Simulation summary

Ti at the (20-21)[1-210] symmetric tilt grain boundary in hcp Ru, 1.39 solute atoms per nm² by RPBE (remark: the same calculation in r2SCAN missed its lab check) → energy change on moving the solute from its most stable bulk Ru site to the most stable segregation site (negative if bound) -0.48 eV